{"compound": "titanium(IV) carbide (TiC)", "space_group": "Fm-3m, No. 225", "system": "N interstitial (N_i), N takes a site of C and pushes that atom out, under 1 bar each of NH3 and H2, if no compound forms", "method": "r²SCAN+rVV10 on rescaled r²SCAN geometries", "remark": "not checked against measurements; the lowest interstitial has a host atom off its site, which may take a high barrier to reach; in the undisturbed crystal it would dissolve less, bind to vacancies much more strongly and perhaps move faster", "common logarithm of the equilibrium N-to-host atom ratio in solid solution at 100 °C": -20.6, "common logarithm of the equilibrium N-to-host atom ratio in solid solution at 400 °C": -10.4, "common logarithm of the equilibrium N-to-host atom ratio in solid solution at 800 °C": -5.4}